{"formula": "O-site H (H_O) in a low-density amorphous InGaZnO4 model (5.24 g/cm³)", "case": "H bound to Zn/In at 1.75/1.90 Å, q = 0, no O closer to H than the one at 2.53 Å", "xc": "r²SCAN", "remark": "a learned potential made the glass", "Bader charge of H [e]": -0.45}